With HSE06 on r²SCAN geometries, we obtain for a Zn atom (bonded to 4 O; 3.96 Å from the defect) at an O vacancy holding one H (charge +1; as H on metal; the missing O was bonded to 2 Ga and 1 Zn; nearest metals Ga at 1.7 Å, Ga at 1.8 Å, Zn at 3.4 Å, Ga at 3.9 Å and In at 3.9 Å) in amorphous InGaZnO4 of low density (5.24 g/cm³) (remark: such values missed their lab check; a learned potential made the glass) a quadrupole coupling C_Q of ⁶⁷Zn of 27.9 MHz.
With transition-state theory on r²SCAN+rVV10, we obtain for the reaction O-H* + WCl5 → O-WCl4* + HCl on a-SiO2 (4.1 OH/nm²) (surface cell area 1.45 nm², p = 10 Pa) (remark: this method missed its lab check on sticking probabilities; a lower path may exist; one patch of a glass that a learned potential made; the saddle may be that of another motion; the slab has a lower form) a Arrhenius activation energy of the reaction from the adsorbed state (250 °C) of 0.58 eV, a log10 of the prefactor of the reaction from the adsorbed state in s⁻¹ (250 °C) of 13.6, a log10 of the rate constant of the reaction from the adsorbed state in s⁻¹ (250 °C) of 8.0, a log10 of the reverse rate constant in s⁻¹ (250 °C) of 11.6 and a log10 of the reaction probability per collision (250 °C) of -0.1.
Calculations on the reaction GaCH3* → Ga* + CH3* (decomposition of an adsorbed fragment; the group's CH3 moves to a surface Si atom that is two bonds from its site) bridging the two atoms of one dimer (Si and Si) on otherwise clean Si(001)-2×1 (2.36 nm² cell) with r²SCAN+rVV10 (remark: the surface rearranged as it relaxed) yield a C-Si distance at the transition state (a bond that the reaction forms) of 2.56 Å, a Ga-C distance at the transition state (a bond that the reaction breaks) of 2.10 Å and a lower bound on the transition state's imaginary frequency of 242 cm-1.
Calculations on Na(Hf) in baddeleyite-type hafnium oxide (μ_tot(q = 0) = 1 μB, μ_tot(q = -1) = 0 μB, q = -1 in a metastable atomic configuration) with HSE06 (remark: one vibration describes it poorly; such values missed their lab check) yield a Huang Rhys factor (charge 0, from the geometry of charge -1) of 62, an effective phonon energy (charge 0, along the 0/-1 configuration coordinate) of 19 meV, a Huang Rhys factor (charge -1, from the geometry of charge 0) of 49, an effective phonon energy (charge -1, along the 0/-1 configuration coordinate) of 32 meV and an emission width at 0 K (electron capture at charge 0) of 0.47 eV.
With optB88-vdW//rev-vdW-DF2, we obtain for the elementary step CHCCCHCC* + * → CCCHCC* + CH* on Ru(10-11) (remark: the same calculation in rev-vdW-DF2 missed its lab check; no saddle, as the path falls straight to the products) an energy of the proposed path's top above the adsorbed reactant of 1.12 eV.
With optB88-vdW//r²SCAN+rVV10, we obtain for the reaction Hf(NMe2)4 → C8H23HfN4* + H* (by C-H scission; Hf(NMe2)4 = tetrakis(dimethylamido)hafnium) at a full inhibitor layer of butanethiol (bound by BuSH → C4H9* + S* + ½ H2; 2.7 per nm²), less one molecule per cell, on bare W(110) (1.48 nm² cell) (remark: not checked against measurements) a reaction energy (from the separated reactants to the adsorbed products) of -1.23 eV.
With TASK, we obtain for interstitial C near SiO2 on the (0001) and (000-1) faces of 4H-SiC (interface 1 of 4H-SiC(0001) (Si face) with SiO2, 6.8 Å into the 4H-SiC, 1 C + 2 Si neighbours bonded for q = +2, 1 C + 3 Si for q = -2) (remark: one site in one model; shallow levels aren't counted; a lower state of another sort isn't counted) a stable charge with the Fermi level at the VBM of 4H-SiC of 2 e and a stable charge with the Fermi level at the CBM of 4H-SiC of -2 e.